Calculated properties

UTa4C5 [I4/m] by r2SCAN -> magnetic moment 0.00 μ_B/atom
KCuAu$_{4}$S$_{3}$ [Ibam, orthorhombic] by r2SCAN+rVV10 -> magnetic moment 0.00 μ_B/atom
wurtzite-derived Zn$_{2}$PN$_{3}$ by r2SCAN -> magnetic moment 0.00 μ_B/atom
Tl$_{2}$CdSnSe$_{4}$ [I$\bar{4}$2m, tetragonal] by r2SCAN+rVV10 -> magnetic moment 0.00 μ_B/atom
LiVI$_{3}$ [R3c, rhombohedral] by r2SCAN+rVV10 -> magnetic moment 0.60 μ_B/atom
TaVTc$_{2}$ [Fm$\bar{3}$m, cubic] by r2SCAN -> magnetic moment 0.00 μ_B/atom
NaYSe$_{2}$ [R$\bar{3}$m, rhombohedral] by r2SCAN -> magnetic moment 0.00 μ_B/atom
TlAlSe$_{2}$ [I4/mcm, tetragonal] by HSE06 -> magnetic moment 0.00 μ_B/atom
MoAs$_{2}$P$_{6}$ [C2/m, monoclinic] by r2SCAN -> magnetic moment 0.00 μ_B/atom
Cs$_{2}$Hg$_{6}$S$_{7}$ [P4$_{2}$nm, tetragonal] by HSEsol -> magnetic moment 0.00 μ_B/atom
AgPbCl$_{3}$ [R3c, rhombohedral] by r2SCAN+rVV10 -> magnetic moment 0.00 μ_B/atom
MgPt3O6 [Cmmm] by r2SCAN+rVV10 -> magnetic moment 0.00 μ_B/atom
KAg$_{2}$PbTe$_{4}$ [I4mm, tetragonal] by r2SCAN -> magnetic moment 0.00 μ_B/atom
TlSbSe$_{2}$ [Amm2, orthorhombic] by r2SCAN+rVV10 -> magnetic moment 0.00 μ_B/atom
Cu$_{3}$ZrF$_{13}$ [Cm, monoclinic] by r2SCAN -> magnetic moment 0.35 μ_B/atom
MgV$_{7}$H$_{8}$ [Fm$\bar{3}$m, cubic] by PBE -> magnetic moment 0.00 μ_B/atom